DFT results

Task: estimate the r2SCAN on HSE06 geometries result for Ga on Si's site next to Sn on Si's site in diamond cubic Si [Fd-3m] (charge 0, spin 1/2, about C3v symmetry, nucleus: Si with 4 Si at 2.35 to 2.36 Å, 5.97 Å from the atom with the most spin, mean of 3 alike) (remark: probably depends on the cell's size; the isotropic part lacks core polarization).
Answer: isotropic ²⁹Si hyperfine coupling a -10.3 MHz and axial ²⁹Si hyperfine coupling b (A∥ = a + 2b) -4.10 MHz

Q: What does DD-PBE0 on HSE06 geometries give for a nitrogen-for-carbon substitution adjacent to a silicon vacancy defect in 4H-silicon carbide [P6$_3$mc, #186] (4H polytype, charge 0, spin 3/2, on the hexagonal site of C and the quasi-cubic site of Si, about Cs symmetry, nucleus: Si with 4 C at 1.85 to 1.89 Å, 1.85 Å from the atom with the most spin, mean of 4 alike) (remark: a state with opposed spins is lower; not HSE06's ground state; the isotropic part lacks core polarization)?
A: The isotropic ²⁹Si hyperfine coupling a is 9.96 MHz and the axial ²⁹Si hyperfine coupling b (A∥ = a + 2b) is 0.23 MHz.

Task: estimate the r2SCAN on HSE06 geometries result for an iron-for-silicon substitution in sinoite (disilicon dinitride oxide) (charge -2, spin 2, about C1 symmetry, nucleus: Si with 3 N at 1.64 to 1.75 Å and 1 O at 1.65 Å, 2.97 Å from the atom with the most spin) (remark: the isotropic part lacks core polarization).
Answer: isotropic ²⁹Si hyperfine coupling a -0.61 MHz and axial ²⁹Si hyperfine coupling b (A∥ = a + 2b) -0.46 MHz

Task: estimate the PBEsol on HSE06 geometries result for a fluorine interstitial defect adjacent to a fluorine interstitial defect in α-quartz silica (charge -1, spin 1/2, about C1 symmetry, nucleus: Si with 4 O at 1.60 to 1.66 Å, 1.66 Å from the atom with the most spin) (remark: this charge is never the stable one; HSE06, which gave the structure, may spread the hole too far; the isotropic part lacks core polarization).
Answer: isotropic ²⁹Si hyperfine coupling a 15.6 MHz and axial ²⁹Si hyperfine coupling b (A∥ = a + 2b) -1.03 MHz

Task: estimate the PBEsol on HSE06 geometries result for a zirconium-for-silicon substitution in beta-silicon nitride (charge -1, spin 1/2, about Cs symmetry, nucleus: Si with 4 N at 1.66 to 1.77 Å, 2.94 Å from the atom with the most spin) (remark: the isotropic part lacks core polarization).
Answer: isotropic ²⁹Si hyperfine coupling a -28.7 MHz and axial ²⁹Si hyperfine coupling b (A∥ = a + 2b) -0.96 MHz

Task: estimate the HSE06 result for a silicon interstitial in zinc-blende Si$_{0.5}$Ge$_{0.5}$ (an ordered alloy, charge +1, spin 1/2, about C1 symmetry, nucleus: Si with 4 Ge at 2.38 to 2.40 Å, 3.47 Å from the atom with the most spin) (remark: this charge is never the stable one; sensitive to the k-mesh; the isotropic part lacks core polarization).
Answer: isotropic ²⁹Si hyperfine coupling a -19.0 MHz and axial ²⁹Si hyperfine coupling b (A∥ = a + 2b) -0.80 MHz